Calculated properties

Task: estimate the r2SCAN result for K2HgSnS4 (I-42m).
Answer: E_f -0.88 eV/atom

Task: estimate the r2SCAN result for Fe3NiP2 (P-62m).
Answer: E_f -0.38 eV/atom

Q: What does r2SCAN give for ordered TiGe0.25Si1.75 (I212121)?
A: The E_f is -0.50 eV/atom.

Q: What does r²SCAN+rVV10 give for SrIn2Bi2 (P63/mmc) (NSP calculation)?
A: The E_f is -0.48 eV/atom.

Q: What does r²SCAN+rVV10 give for CoNb4S8 (P63/mmc)?
A: The E_f is -1.23 eV/atom.

Q: What does PBEsol give for YV6Sn6 (P6/mmm)?
A: The E_f is -0.28 eV/atom.

Q: What does r²SCAN+U give for LiCuPO4 (I-4)?
A: The E_f is -2.08 eV/atom.

Task: estimate the r2SCAN result for HfMoN2 (P4/mmm).
Answer: E_f -1.06 eV/atom

Task: estimate the r2SCAN result for LaFeCo (Imma).
Answer: E_f 0.14 eV/atom

Q: What does r2SCAN give for Sc3IrC4 (C2/m)?
A: The E_f is -0.63 eV/atom.

Q: What does HSE06+D3 give for KC4H4O5N2SF·H2O (P-1)?
A: The E_f is -0.94 eV/atom.

Task: estimate the r²SCAN+rVV10 result for Ge3Te4 (R-3m).
Answer: E_f -0.03 eV/atom

Task: estimate the r2SCAN result for BaGdZn2Ge2 (P-3m1).
Answer: E_f -0.65 eV/atom

Q: What does r²SCAN+U give for NaCu3F7 (C2/c)?
A: The E_f is -2.09 eV/atom.

Q: What does r2SCAN give for NbB (R-3m)?
A: The E_f is -0.66 eV/atom.

Task: estimate the r2SCAN result for Mn3Ge5 (P-4n2).
Answer: E_f 0.04 eV/atom